At the RPBE level, a neutral lithium interstitial in pyrochlore La2Ti2O7 (simulation box of 44 atoms) shows a total spin magnetic moment of the cell of 1 μ_B and a highest spin magnetic moment among all atomic sites of 0.399 μ_B. According to PET-MAD-S 1.6 (machine-learned potential), a NaCl-type MgSe(110) slab (5.8 Å thick) has a surface energy σ of 1.00 J m⁻². According to LDA, Ni2Cu3Au3 [P2/m] has a D_calc of 14.49 g/cm³, an average nearest-neighbor distance of 2.538 Å, an a of 4.429 Å, a b lattice parameter of 2.718 Å, a unit cell dimension c of 8.832 Å and a β (conventional cell) of 104.4 deg. At the PBEsol level, Al substituting for Si (next to 2 Pd, 4 Pt and 2 Si) in Pt3PdGeSi3 [Pm] (16.7% Al) shows a density of states N(E) averaged over approximately EF ± 0.4 eV of 0.250 states/eV per atom. According to MACE-MPA-0 (machine-learned potential), a substitutional tellurium atom in a sheet of As (in-plane εxx = εyy = +2%, 1/32 substitution) has a substitution energy of 0.28 eV. Experimentally, the (110) surface of W (Im-3m) has a work function of 5.26 eV (single crystal, (110) face). At the BLYP+SOC level, the (110) surface of W [Im-3m] (6.7 Å film) shows a work function of 4.49 eV. At the PET-OMat-S (machine-learned potential) level, NaSc3HgSb2As2 [Cmm2] shows a mean atomic volume of 30.5 A^3/atom. At the PBEsol level, a neutral missing nitrogen atom in TiN (supercell of 32 atoms, under titanium-rich conditions) shows a ΔEf of -0.97 eV. According to PBE, neutral zinc on the cadmium site (site 3 of 3) in Cd3Zn3S5Te [P3m1] (simulation box of 36 atoms) has an average outward movement of the atoms coordinating the defect site of -0.147 Å and a maximum host-atom displacement Δr_max of 0.187 Å. At the PBE level, Lu3ScGa2Al2O12 [R3] (remark: doubtful) shows a mean Lu–neighbor distance (6 nearest neighbors) of 2.255 Å. According to PBE+rVV10L, a Ru(10-10) slab (11.7 Å thick) (remark: doubtful: it includes the strain energy of another functional's geometry) has a surface energy σ of 3.41 J m⁻². At the PBEsol level, a neutral Mg vacancy (site 1 of 2) in Mg2ZnO3 [P-1] (24-atom cell) (remark: doubtful: the moment doesn't fit the electron count, so bands are partly filled on this k-mesh) shows a total spin magnetic moment of the cell of 1.71 μ_B and a highest spin magnetic moment among all atomic sites of 0.235 μ_B. According to HSE06@PBE, a monoclinic Ga2O3(100) slab (11.8 Å thick) has a VBM depth below vacuum of 8.32 eV. At the r²SCAN level, a PbSnSeTe(11-20) slab [R3m] (8.8 Å thick) (remark: doubtful: it includes the strain energy of another functional's geometry) shows a surface energy σ of 0.25 J m⁻². At the PBE level, a neutral missing cadmium atom (site 2 of 2) in MgCdZnO3 [Cm] (simulation box of 36 atoms) shows an average outward movement of the atoms coordinating the defect site of 0.071 Å and a maximum host-atom displacement Δr_max of 0.220 Å. Experiment gives bulk BaTa2O6 (orthorhombic) a band gap of 4.1 eV. According to PBE, the (100) surface of BaTa2O6 [Pbam] (9.1 Å film) has a computed Eg of 2.65 eV.